First-principles data

| compound | space group | theory | remark | energy of mixing from LiOH and LiSH in the Ama2 structure [meV/atom] |
|---|---|---|---|---|
| Li₂SOH₂ | Pmn2₁, orthorhombic | PBEsol+D3(BJ) | doubtful: it includes the strain energy of another functional's geometry | 17.72 |